{"compound": "low-density amorphous structure of InGaZnO4 at 5.24 grams per cubic centimetre", "system": "H atom (of a hydroxyl; nearest O at 0.996 and 1.60 Å; its O has In at 2.02 Å (which has 4 O), In at 2.12 Å (5 O)) at interstitial H (charge +1; as a hydroxyl; nearest metals Zn at 2.4 Å, In at 2.5 Å, In at 2.7 Å, In at 2.7 Å and Zn at 3.6 Å)", "method": "LAK on r²SCAN geometries", "remark": "such values missed their lab check, which had only other elements; a learned potential made the glass", "quadrupole coupling C_Q of ²H [MHz]": 0.196, "field-gradient asymmetry η": 0.11}